DFT results

Compound	Symmetry	System	Theory	Lattice constant a [Å]	Lattice constant c [Å]	Mean distance from the doped site to its 4 nearest neighbours [Å]	Change in volume per atom [%]
chalcopyrite CuGaS2	I-42d	Pd substituting for Cu, 1 in 8	DFT-r2SCAN	5.338	10.54	2.392	1.003